First-principles data

With rev-vdW-DF2, we obtain for CH<sub>3</sub>C(CH)C(CH<sub>2</sub>)CH<sub>3</sub>/Ru(10-11) a net Bader charge on the adsorbate of -0.67 e, a work function change on adsorption (one adsorbate per 0.93 nm²) of -0.93 eV and a highest harmonic wavenumber of the adsorbate of 3018 cm-1.